Compound	Symmetry	Case	Theory	Elastic strain energy [meV atom⁻¹]	Stress along the uniaxial loading direction (positive for tension) [GPa]
ordered Hf0.5Zr0.5O2	I4_1/a	uniaxial [001] strain of -1.2%	PET-OMat-S (machine-learned potential)	1.324	-3.196
TlScSe2	R-3m	uniaxially strained by -3.6% along [0001], zero transverse strain	DFT (PBEsol)	10.14	-3.637